GGA-PBEsol gives a (100)-oriented CrB-type tantalum monoboride surface (6.5 Å slab) a surface energy γ of 4.47 J/m².
HSEsol predicts that a (110)-oriented tetragonal Ni2AuCu surface in P4mm (3.8 Å slab) (remark: doubtful: it includes the strain energy of another functional's geometry) has a surface energy γ of 1.33 J/m².
GGA-PBEsol predicts that a (010)-oriented orthorhombic Fe11Si surface in Cmmm (17.7 Å slab) has a surface energy γ of 3.06 J/m².
r²SCAN predicts that a (110)-oriented tetragonal V4WRu surface in P4/mmm (8.4 Å slab) has a surface energy γ of 3.06 J/m².